[r2SCAN] LiAg₂BF₆ (space group No. 1): VB1–VB2 splitting = 0.39 eV
[r2SCAN] cerium chromium germanide CeCrGe₃ (space group No. 194): magnetic moment per atom = 0.00 μB per atom
[r2SCAN] SrRh2Si2 (space group Fddd): 44 component of the elastic stiffness tensor in Voigt notation = 52.7 GPa, 55 component of the elastic stiffness tensor in Voigt notation = 63.2 GPa, 66 component of the elastic stiffness tensor in Voigt notation = 32.3 GPa
[r2SCAN] rubidium mercury fluoride Rb₅Hg₃F₁₂ (space group No. 189): n(Rb 4p) per atom summed over filled states = 6.0, Rb 4p-band center vs. E_F (occupied states) = -8.05 eV, n(Hg 5d) per atom summed over filled states = 9.8, Hg 5d-band center vs. E_F (occupied states) = -4.37 eV, n(F 2p) per atom summed over filled states = 5.7, F 2p-band center vs. E_F (occupied states) = -2.21 eV
[r2SCAN] YAg₃ intermetallic (space group No. 139): Bader partial charge averaged over Y sites = 1.72 e, Bader partial charge averaged over Ag sites = -0.57 e
[r2SCAN] Hf₂NiRh intermetallic (space group No. 11): electric field gradient V_zz at Ni = 2.72 ×10²¹ V/m², asymmetry parameter of the electric field gradient at Ni = 0.12, magnitude of C_Q(Ni) = 10.6 MHz, highest pure quadrupole resonance frequency of nickel = 5.34 MHz, electric field gradient V_zz at Rh = 7.63 ×10²¹ V/m², asymmetry parameter of the electric field gradient at Rh = 0.19
[r2SCAN] CeAl4 (space group I4/mmm): spontaneous magnetization = 0.12 T, spin polarization ratio at the Fermi level = 31 %
[r2SCAN] calcium cobalt copper nitride Ca₂CoCuN (space group No. 123): highest spin moment in any atom-centred sphere = 1.14 Bohr magnetons
[r2SCAN+U] VP₂O₇ (space group No. 43): 44 component of the elastic stiffness tensor in Voigt notation = 27.3 GPa, 55 component of the elastic stiffness tensor in Voigt notation = 40.0 GPa, 66 component of the elastic stiffness tensor in Voigt notation = 46.3 GPa
[r2SCAN+rVV10] francium palladium phosphide Fr₂PdP₂ (space group No. 63): VB1–VB2 splitting = 0.00 eV
[r2SCAN] SrCaPtAg intermetallic (space group No. 38): magnitude of C_Q(Ca) = 1.40 MHz, highest pure quadrupole resonance frequency of calcium = 0.292 MHz, electric field gradient V_zz at Ag = 9.06 ×10²¹ V/m², asymmetry parameter of the electric field gradient at Ag = 0.20
[r2SCAN] V4Mo2Ga3C3 (space group C2/c): heat of formation = -0.44 eV atom⁻¹